Calculated properties

LiSn2As2 (R-3m) by PET-MAD-S 1.6 (machine-learned potential) -> c44 10.58 GPa, VRH Poisson's ratio 0.291, speed of sound (longitudinal, polycrystalline) 3.385 km s⁻¹, shear sound speed (polycrystalline) 1.838 km s⁻¹, θD from elastic constants 213.1 K
Al2BiLaO6 (P4_2/mcm, No. 132) by vdW-DF-cx -> hole effective mass (harmonic mean over directions) 1.176 m_e, energy relative to the I-42m ordering 2.191 meV per atom
Zn2HgO3 (P3m1, No. 156) by MACE-MPA-0 (machine-learned potential) -> bulk modulus 105 GPa
ordered Cd0.75Zn0.25S0.75Se0.25 (Pm, No. 6), +1.5% axial strain in the [010] direction by r²SCAN -> volume per atom 24.8 Å^3/atom